First-principles data

PbAu2S4 [I41/a] / r2SCAN / in-plane (ab) electron effective mass: 0.86 m0 / c-axis electron effective mass: 1.1 m0
GdIrBr6 [C2] / r²SCAN+rVV10 / μ_0M: 0.34 T
Au2PdGa [Fmmm] / r2SCAN / E_f: -0.3 eV/atom
intermetallic CrRh2Pd [#166] / r2SCAN / reflectivity (450 nm): 69 % / reflectivity (550 nm): 69 % / reflectivity (633 nm): 71 % / reflectivity (650 nm): 72 %